Task: estimate the r2SCAN+rVV10 result for SrCaMgSbAs [Cmc2_1].
Answer: Sb-site Vzz -8.17 ×10²¹ V/m², (Vxx − Vyy)/Vzz at the Sb site 0.83, magnitude of CQ(Sb) 107 MHz, highest Sb NQR frequency 29.2 MHz, As-site Vzz -5.44 ×10²¹ V/m² and (Vxx − Vyy)/Vzz at the As site 0.01

Q: What does r²SCAN give for ScHfRuCu [P4mm]?
A: The density of states at the Fermi energy including spin-orbit interaction is 0.54 per eV per atom and the SOC-corrected cohesive energy is 5.50 eV/atom.

Q: What does r²SCAN give for Sc2NiRh [P4/mmm]?
A: The Sc 3d partial density of states at the Fermi level per eV per Sc atom is 0.40, the Ni 3d partial density of states at the Fermi level per eV per Ni atom is 0.45 and the Rh 4d partial density of states at the Fermi level per eV per Rh atom is 0.26.

Q: What does r²SCAN give for Co2ZnGa [P4/mmm]?
A: The electronic DOS at the Fermi energy is 0.52 per eV per atom.

Task: estimate the r²SCAN result for PrPd2As2 [I4/mmm].
Answer: absorptive part of the interband relative permittivity at 0.5 eV 35, absorptive part of the interband relative permittivity at 0.75 eV 32, absorptive part of the interband relative permittivity at 1 eV 32, absorptive part of the interband relative permittivity at 1.25 eV 25, absorptive part of the interband relative permittivity at 1.5 eV 19 and absorptive part of the interband relative permittivity at 2 eV 13

Q: What does r²SCAN give for NiRh2Zn4 [I4/mmm]?
A: The unscreened plasma frequency is 4.12 eV, the Fermi-surface rms average of vF is 7.35 ×10⁵ m/s, the λ × ρ0 is 21.7 ×10⁻¹⁶ Ω m², the minimum plasma frequency is 3.50 eV, the largest principal plasma frequency is 4.39 eV and the ρ0λ along the best axis is 19.3 ×10⁻¹⁶ Ω m².

Q: What does r²SCAN give for Ba2MnN3 [Cmce]?
A: The volume is 18 Å³ per atom.

Q: What does r2SCAN+rVV10 give for Ba2MnNpS5 [Cmc2_1]?
A: The largest spin magnetic moment in an atom-centered sphere is 4.02 Bohr magnetons and the energy of the most stable non-altermagnetic spin configuration with respect to the most stable altermagnetic one is -2.0 meV per magnetic atom.

Task: estimate the r²SCAN result for CaCuGe3 [I4mm].
Answer: Re εr at 633 nm wavelength -2.0 and imaginary part of the dielectric function at 633 nm 22

Q: What does r²SCAN give for Ba2CuZnSn2 [P-6m2]?
A: The volume is 31 Å³ per atom.

Q: What does r²SCAN give for RaNb2O6 [P2_1/c]?
A: The computed minimum vertical gap between the valence and conduction bands is 3.64 eV and the computed band gap with SOC is 3.14 eV.

Task: estimate the r2SCAN+rVV10 result for C9H6N6 [P-1].
Answer: me* (DOS) 6.8 mₑ, effective density of states for electrons at T = 300 K 4.4e+20 cm⁻³, ΔE to next CB 0.12 eV, hole effective mass mp* 1.9 mₑ, hole DOS effective mass 2.1 mₑ and valence band effective density of states Nv at 300 K 7.6e+19 cm⁻³

Task: estimate the HSE06 result for K2NiRh3F12 [R-3m].
Answer: computed bandgap Eg for a single spin orientation 3.63 eV

Q: What does r2SCAN+rVV10 give for Rb3AsSe16 [Fd-3]?
A: The volume is 29 Å³ per atom.

Task: estimate the r2SCAN+rVV10 result for BiSn4Te2Se [P2/m] (remark: metallic, and in good metals electrons carry most of the heat).
Answer: ratio of bulk to shear moduli (K/G) 2.33, compressional wave velocity 3.38 km s⁻¹, transverse sound velocity 1.76 km s⁻¹, average sound velocity 1.97 km s⁻¹, Debye temperature 189 K and theoretical minimum κL 0.40 W/m-K

Task: estimate the r2SCAN+rVV10 result for BaSrNiRh [R3m].
Answer: enthalpy of formation -0.1 eV/atom

Q: What does r²SCAN give for Ca2Mg2Pd15 [R-3m]?
A: The unscreened plasma frequency is 3.34 eV, the Fermi-surface rms average of vF is 2.76 ×10⁵ m/s, the λ × ρ0 is 14.4 ×10⁻¹⁶ Ω m², the minimum plasma frequency is 3.24 eV, the largest principal plasma frequency is 3.54 eV and the ρ0λ along the best axis is 12.8 ×10⁻¹⁶ Ω m².

Task: estimate the r2SCAN+SOC result for BaZnOTe [P6_3mc].
Answer: valence-band spin splitting 0.00 meV, conduction-electron spin splitting 10 meV and conduction band spin splitting parameter αc 0.42 eV Å

Q: What does r²SCAN give for EuAu2Si2 [I4/mmm]?
A: The silicon 3p occupation number per atom is 3.0 and the centroid of the occupied Si 3p PDOS (EF = 0) is -3.81 eV.

Task: estimate the r²SCAN result for HoRu2P2 [I4/mmm].
Answer: unscreened plasma frequency 4.37 eV, Fermi-surface rms average of vF 5.58 ×10⁵ m/s, λ × ρ0 15.9 ×10⁻¹⁶ Ω m², minimum plasma frequency 3.78 eV, largest principal plasma frequency 5.36 eV and ρ0λ along the best axis 11.4 ×10⁻¹⁶ Ω m²

Task: estimate the r2SCAN+rVV10 result for C12H8N2O6S [P2_1].
Answer: enthalpy of formation -0.1 eV/atom

Task: estimate the r2SCAN+SOC result for C17H15FO3S [P-1].
Answer: valence-band spin splitting 0.00 meV, valence-band spin-splitting constant 0.00 eV Å, conduction-electron spin splitting 0.00 meV and conduction band spin splitting parameter αc 0.00 eV Å

Q: What does HSE06 give for CuCr4Se8 [F-43m]?
A: The computed band gap is 0.0 eV.

Q: What does r2SCAN+rVV10 give for Sr3P [R-3m]?
A: The worst-axis resistivity scaling figure of merit ρ0 × λ is 123 ×10⁻¹⁶ Ω m² and the degree of transport spin polarisation is -25 %.